a single Sb adatom at a close-packed step of Nb(110) | r2SCAN+rVV10 (remark: the program warned about an electronic state; the slab's magnetism may be an artefact) | adatom energy at the step bottom relative to the terrace -0.937 eV